Calculated properties

- WSi4C5 (No. 160): PET-OMat-S (machine-learned potential) ΔHf -0.03 eV atom⁻¹
- Ag3Sb (No. 221): PBE ΔHf 0.03 eV atom⁻¹; vs experimental value: Ag3Sb (phase not stated): formation enthalpy -23 kJ/mol (298 K)
- hexagonal germania: PBEsol ΔHf -1.65 eV atom⁻¹; vs experimental value: formation enthalpy -131.7 kcal/mol (quartz type)
- KCsSe (No. 216): PBEsol ΔHf -1.06 eV atom⁻¹
- YNbInC (P63mc): SevenNet-0 (machine-learned potential) ΔHf -0.46 eV atom⁻¹
- HgCdSTe (No. 123): MACE-MPA-0 (machine-learned potential) ΔHf -0.15 eV atom⁻¹
- GaIn2Sc2N5 (No. 44): SevenNet-0 (machine-learned potential) ΔHf -0.68 eV atom⁻¹
- Ga3InO6 (No. 8): PBEsol ΔHf -1.87 eV atom⁻¹